{"formula": "(11-20)-oriented CdGaAsS surface", "sg": "R3m, no. 160", "case": "film thickness 8.1 Å", "xc": "PBEsol", "electron affinity [eV]": 3.94}
{"formula": "SiC", "case": "substitutional P on the Si site (P_Si) in a sheet, 6.25% P-doped", "xc": "r2SCAN", "electron affinity [eV]": 2.65}